Computed values

Task: estimate the HISS result for SrPb₅Si₂Cl₄ in C2/m (remark: doubtful: the cell and its end members may not have kept one structure).
Answer: formation energy referenced to the Immm phases of Sr₃SiCl₂ and Pb₃SiCl₂ -89.90 meV/atom